{"formula": "Si(001)–SiO2 interface", "case": "Si atom (bonded to 3 Si at 2.31 to 2.34 Å and 1 In at 2.52 Å; bonded to the added In; 5.2 Å into the Si from the interface) at In on Si's site with added H (charge 0; 3.2 Å into the Si from the interface) in a stack", "xc": "HSE06 ΔSCF", "remark": "atoms' shifts narrowly missed their lab check; one small model of the interface; the frozen core made Si's shifts 12% too large in test molecules", "core-level Si 2p binding-energy shift (relative to the same atom without the defect) [eV]": -0.41}